r2SCAN+U+rVV10 gives tetragonal Tl₂MoSCl₅ (I4mm, no. 107) a nearest neighbours (Mo–S) of 2.15 Å, a nearest neighbours (Mo–Cl) of 2.42 Å and a nearest neighbours (Tl–Cl) of 3.40 Å.
r2SCAN gives monoclinic La₂RuGe₂ (C2/m, no. 12) a mean Bader charge (La) of 1.30 e, a mean Bader charge (Ru) of -0.79 e and a mean Bader charge (Ge) of -0.91 e.
r2SCAN+rVV10 gives EuThTe6 (Amm2) a nearest neighbours (Te–Te) of 3.12 Å, a nearest neighbours (Th–Te) of 3.21 Å and a nearest neighbours (Eu–Te) of 3.28 Å.
r2SCAN+U+rVV10 gives monoclinic RbTlFeBr₄ (P2₁, no. 4) a formation energy of -1.19 eV per atom.
r2SCAN predicts that AcNpN3 (R-3c) has a formation energy of -1.54 eV per atom.
r2SCAN gives monoclinic MnPd₄Bi (C2/m, no. 12) a states at Fermi level with spin-orbit coupling of 0.47 per eV per atom.
r2SCAN gives tetragonal FeCoPdPt (I4̄m2, no. 119) a field gradient Vzz (Pd) of 4.00 ×10²¹ V/m², a field gradient's asymmetry (Pd) of 0.00, a quadrupole coupling size (Pd) of 63.8 MHz and a highest NQR line (Pd) of 19.1 MHz.
r2SCAN predicts that tetragonal MnPt₆Ge (P4/mmm, no. 123) has a sizes of spin moments (with spin-orbit coupling, Mn) of 4.16 μB.
r2SCAN+rVV10 predicts that CdAsSe2Cl (C2/m) has an electron mass (along b) of 0.14 m_e, an electron mass (at 2° from c) of 0.63 m_e and an electron mass (at 2° from the normal to the bc plane) of 2.2 m_e.
r2SCAN+U predicts that tetragonal BaLuCuFeO₅ (P4mm, no. 99) has an elastic constant (C11) of 281 GPa, an elastic constant (C12) of 167 GPa, an elastic constant (C13) of 71.5 GPa, an elastic constant (C33) of 103 GPa, an elastic constant (C44) of 50.5 GPa and an elastic constant (C66) of 130 GPa.
r2SCAN gives monoclinic Rh₃Pd₂B₂ (C2/m, no. 12) a resistivity times mean free path along worst axis of 17.0 ×10⁻¹⁶ Ω m² and a spin polarisation of current of 5 %.
r2SCAN predicts that hexagonal NbCu₂ (P6/mmm, no. 191) has a permittivity at 633 nm (ε1) of -3.7 and a permittivity at 633 nm (ε2) of 41.
r2SCAN+U shifted to the HSE06 gap gives tetragonal MgTaMoO₆ (P4₂nm, no. 102) a refractive index at long wavelengths of 2.36, an electronic permittivity of 5.58, a refractive index at 589 nm of 2.58, a birefringence at long wavelengths of 0.020, a birefringence at 589 nm of 0.024 and an onset of direct absorption at 1 per μm of 2.03 eV.
r2SCAN+rVV10 predicts that SnTeI6 (C2/m) has a reflectance (450 nm) of 44 %, a reflectance (550 nm) of 42 %, a reflectance (633 nm) of 40 % and a reflectance (650 nm) of 40 %.
r2SCAN+U gives monoclinic RbNa₂CrF₆ (P2₁/c, no. 14) a site moments (Cr) of 2.40 μB.
r2SCAN predicts that orthorhombic Sr₃IrGa (Pmmn, no. 59) has a field gradient Vzz (Ga) of -6.51 ×10²¹ V/m², a field gradient's asymmetry (Ga) of 0.20, a quadrupole coupling size (Ga) of 26.9 MHz and a highest NQR line (Ga) of 13.6 MHz.